Calculated properties

Within rev-vdW-DF2, the reaction CH2NH* → CH2* + NH* on Al/Ni-terminated NiAl(110) is found to have a dTS(C-N), breaking bond of 2.31 Å, a ν‡ (magnitude of the imaginary frequency, fixed slab) of 225 cm-1, a net Bader charge of the adsorbate at the transition state of -1.49 e and a zero-point vibrational energy correction to the forward reaction barrier of -0.13 eV.
Within rev-vdW-DF2, CHNH2* dissociation to NH2* + CH* on TaSi2(10-12)-Si is found to have a dTS(C-N), breaking bond of 1.98 Å, a ν‡ (magnitude of the imaginary frequency, fixed slab) of 464 cm-1, a net Bader charge of the adsorbate at the transition state of -1.48 e and a zero-point vibrational energy correction to the forward reaction barrier of -0.07 eV.
the reaction CNH* → NH* + C* on Rh(111) precovered with 4.0 C per nm² (1.01 nm² cell) was studied in rev-vdW-DF2 (remark: the barrier may be too high, as the path starts above the reactants' lowest state; the layer rearranges into a higher form than its reference, and a lower one may exist), where its dTS(C-N), breaking bond equals 1.83 Å, its ν‡ (magnitude of the imaginary frequency, fixed slab) equals 379 cm-1, its net Bader charge of the adsorbate at the transition state equals -0.66 e and its zero-point vibrational energy correction to the forward reaction barrier equals -0.02 eV.
Within rev-vdW-DF2, surface decomposition of HCN* to CH* + N* on the Si termination of TiSi2(111) in the C54 phase is found to have a dTS(C-N), breaking bond of 1.90 Å, a ν‡ (magnitude of the imaginary frequency, fixed slab) of 600 cm-1, a net Bader charge of the adsorbate at the transition state of -2.77 e and a zero-point vibrational energy correction to the forward reaction barrier of -0.08 eV.
Within rev-vdW-DF2, CNH2* dissociation into NH2* and C* on the Si-terminated PtSi(011) surface (lattice parameters b < a < c) (remark: the surface itself rearranges; a much lower path may exist) is found to have a dTS(C-N), breaking bond of 2.14 Å, a ν‡ (magnitude of the imaginary frequency, fixed slab) of 351 cm-1, a net Bader charge of the adsorbate at the transition state of -1.39 e and a zero-point vibrational energy correction to the forward reaction barrier of -0.07 eV.
Within rev-vdW-DF2, the elementary step CH3NCH* → CH3N* + CH* on θ-CuAl2(001) with Al termination is found to have a dTS(C-N), breaking bond of 2.13 Å, a ν‡ (magnitude of the imaginary frequency, fixed slab) of 403 cm-1, a net Bader charge of the adsorbate at the transition state of -2.70 e and a zero-point vibrational energy correction to the forward reaction barrier of -0.08 eV.
the reaction CN* → C* + N* on Al-terminated γ-TiAl(110) was studied in rev-vdW-DF2, where its dTS(C-N), breaking bond equals 1.96 Å, its ν‡ (magnitude of the imaginary frequency, fixed slab) equals 480 cm-1, its net Bader charge of the adsorbate at the transition state equals -3.49 e and its zero-point vibrational energy correction to the forward reaction barrier equals -0.07 eV.
Within rev-vdW-DF2, the decomposition of chemisorbed or physisorbed CH3N to surface-bound CH3 and N on Co/Si-terminated CoSi(100) is found to have a dTS(C-N), breaking bond of 2.00 Å, a ν‡ (magnitude of the imaginary frequency, fixed slab) of 562 cm-1, a net Bader charge of the adsorbate at the transition state of -1.61 e and a zero-point vibrational energy correction to the forward reaction barrier of -0.11 eV.
decomposition of adsorbed CNH2 to adsorbed NH2 and adsorbed atomic carbon on the Ir(111) surface was studied in rev-vdW-DF2, where its dTS(C-N), breaking bond equals 2.21 Å, its ν‡ (magnitude of the imaginary frequency, fixed slab) equals 278 cm-1, its net Bader charge of the adsorbate at the transition state equals -0.55 e and its zero-point vibrational energy correction to the forward reaction barrier equals -0.05 eV.
the reaction CN* → C* + N* on Si-terminated CoSi2(111) precovered with 16.1 Si per nm² (1.12 nm² surface supercell) was studied in rev-vdW-DF2 (remark: the saddle has no imaginary mode on a rigid slab; the surface itself rearranges), where its dTS(C-N), breaking bond equals 2.05 Å, its net Bader charge of the adsorbate at the transition state equals -3.90 e and its zero-point vibrational energy correction to the forward reaction barrier equals -0.04 eV.
Within rev-vdW-DF2, the dissociation step *CHNH2 → *NH2 + *CH on the (111) facet of Cu is found to have a dTS(C-N), breaking bond of 2.10 Å, a ν‡ (magnitude of the imaginary frequency, fixed slab) of 344 cm-1, a net Bader charge of the adsorbate at the transition state of -0.68 e and a zero-point vibrational energy correction to the forward reaction barrier of -0.09 eV.
the dissociation step *CH3C(O)NCH → *CH3C(O)N + *CH on the (111) facet of Ni was studied in rev-vdW-DF2, where its dTS(C-N), breaking bond equals 1.76 Å, its ν‡ (magnitude of the imaginary frequency, fixed slab) equals 525 cm-1, its net Bader charge of the adsorbate at the transition state equals -1.00 e and its zero-point vibrational energy correction to the forward reaction barrier equals -0.09 eV.
the dissociation of adsorbed CH3NC(CH3)NCH into adsorbed CH3NC(CH3)N and adsorbed CH on the Ru/Si-terminated (110) surface of CsCl-type RuSi was studied in rev-vdW-DF2, where its dTS(C-N), breaking bond equals 1.92 Å, its ν‡ (magnitude of the imaginary frequency, fixed slab) equals 481 cm-1, its net Bader charge of the adsorbate at the transition state equals -1.73 e and its zero-point vibrational energy correction to the forward reaction barrier equals -0.06 eV.
Within rev-vdW-DF2, the decomposition of chemisorbed or physisorbed CH3N to surface-bound CH3 and N on Al/Rh-terminated RhAl(110) is found to have a dTS(C-N), breaking bond of 2.05 Å, a ν‡ (magnitude of the imaginary frequency, fixed slab) of 530 cm-1, a net Bader charge of the adsorbate at the transition state of -1.48 e and a zero-point vibrational energy correction to the forward reaction barrier of -0.10 eV.
the dissociation step *CHNH2 → *NH2 + *CH on the (10-11) facet of Ru was studied in rev-vdW-DF2, where its dTS(C-N), breaking bond equals 1.82 Å, its ν‡ (magnitude of the imaginary frequency, fixed slab) equals 547 cm-1, its net Bader charge of the adsorbate at the transition state equals -0.45 e and its zero-point vibrational energy correction to the forward reaction barrier equals -0.09 eV.
CH3N(CH3)CH2CN(CH2)CH3* dissociation to CH3N(CH2)CCH2* + N(CH3)2* on NiSi2(111)-Si was studied in rev-vdW-DF2, where its dTS(C-N), breaking bond equals 2.24 Å, its ν‡ (magnitude of the imaginary frequency, fixed slab) equals 173 cm-1, its net Bader charge of the adsorbate at the transition state equals -1.74 e and its zero-point vibrational energy correction to the forward reaction barrier equals -0.11 eV.